Al at the Σ11 (113)[1-10] symmetric tilt grain boundary in bcc Mo (1.01 solute atoms per nm²) was studied in PBEsol (remark: the same calculation in r2SCAN missed its lab check), where its segregation energy from its most stable site in bulk Mo (negative if bound) (most stable site) equals -0.35 eV.